Computed values

At the r2SCAN+rVV10 level, amorphous Hf0.5Lu0.38Al0.12O0.7N0.7 (remark: a learned potential made the glass) shows a ρ of 9.201 g/cm^3, an elastic modulus (E) of 139 GPa, an average cation CN of 5.53, a bond length (mean) of 2.164 Å and an E_form of -2.63 eV atom⁻¹. At the r2SCAN with HSE06's shift level, amorphous 55.1Al2O3-31.8B2O3-13.1ZrO2 (mol%) (remark: a learned potential made the glass) shows a calculated Tauc gap of 5.59 eV and an index of refraction at 633 nm of 1.677. According to r2SCAN with HSE06's shift, amorphous Ge16Sb9Se45S30 (remark: a learned potential made the glass; this method failed a lab check: Tauc gap, between like materials) has a calculated Tauc gap of 1.83 eV. According to r2SCAN, amorphous B40Mo32W18Ti10 (remark: a learned potential made the glass) has a ρ of 10.07 g/cm^3, a mean coordination of 11.4, a bond length (mean) of 2.574 Å and an E_form of -0.141 eV atom⁻¹. According to r2SCAN with HSE06's shift, amorphous Sb5Te49Se46 (remark: a learned potential made the glass) has an index of refraction at 1550 nm of 4.252. According to r2SCAN with HSE06's shift, amorphous Ge44Te32Se24 (remark: a learned potential made the glass; this method failed a lab check: Tauc gap, between like materials) has a calculated Tauc gap of 0.607 eV. At the r2SCAN with HSE06's shift level, amorphous Si58B34Al8 oxide (remark: a learned potential made the glass) shows a calculated Tauc gap of 7.88 eV and an index of refraction at 633 nm of 1.487. According to r2SCAN, amorphous Si0.95Zr0.05O1.333N0.444 (remark: a learned potential made the glass) has a low-frequency dielectric constant of 5.23. According to HSE06, amorphous Sb24Ge13.5Se36.9S25.6 (remark: a learned potential made the glass) has a calculated gap without tail states of 2.33 eV. At the r2SCAN+rVV10 level, amorphous 82.4ZnO-7In2O3-10.7SiO2 (mol%) (remark: a learned potential made the glass) shows a ρ of 5.320 g/cm^3, an elastic modulus (E) of 89.8 GPa, an average cation CN of 4.24, a bond length (mean) of 1.974 Å and an E_form of -1.77 eV atom⁻¹. At the r2SCAN level, amorphous 44GeO2-25HfO2-20PbO-11SiO2 (mol%) (remark: a learned potential made the glass) shows a low-frequency dielectric constant of 11.2. According to r2SCAN with HSE06's shift, amorphous Ge19Te47S34 (remark: a learned potential made the glass) has an index of refraction at 1550 nm of 3.298. According to r2SCAN with HSE06's shift, amorphous B35H30N30Si5 at 1.649 g/cm³ (remark: a learned potential made the glass; this method failed a lab check: refractive index) has an index of refraction at 633 nm of 1.839. According to r2SCAN with HSE06's shift, amorphous 34.3SiO2-14.3Ga2O3-28.6ZnO-22.9WO3 (mol%) (remark: a learned potential made the glass) has a calculated Tauc gap of 4.38 eV and an index of refraction at 633 nm of 1.766. At the r2SCAN level, amorphous 65.3SiO2-27.3Al2O3-7.4La2O3 (mol%) (remark: a learned potential made the glass) shows an E_form of -3.094 eV atom⁻¹. According to r2SCAN+rVV10, amorphous Sn71Ga15In14 oxide (remark: a learned potential made the glass) has a ρ of 6.472 g/cm^3, an elastic modulus (E) of 128 GPa, an average cation CN of 5.68, a bond length (mean) of 2.062 Å and an E_form of -1.78 eV atom⁻¹.